Computed values

* SnGeS₂Se₂ (C2, #5): PBEsol lattice parameter a 8.155 Å, unit cell dimension b 9.727 Å, c lattice constant 5.685 Å, ρ_calc 4.219 g/cm3, average nearest-neighbor distance ⟨d_NN⟩ 2.308 Å, average bond length from Ge to its 4 closest atoms 2.297 Å
* GaAl5Sb6 (Pm): PBEsol lattice parameter a 7.540 Å, unit cell dimension b 4.361 Å, c lattice constant 10.66 Å